{"formula": "titanium orthosilicate", "sg": "I-4, #82", "case": "+1% biaxial strain parallel to (110)", "xc": "rigid-ion Morse (force field)", "energy relative to the unstrained cell [meV/atom]": 1.094, "mean in-plane stress, positive in tension [GPa]": 0.874}
{"formula": "TiNbRu4IrAl3", "sg": "Amm2, #38", "case": "-1.5% biaxial strain parallel to (100)", "xc": "PET-OMAD-S (machine-learned potential)", "energy relative to the unstrained cell [meV/atom]": 7.307, "mean in-plane stress, positive in tension [GPa]": -5.683}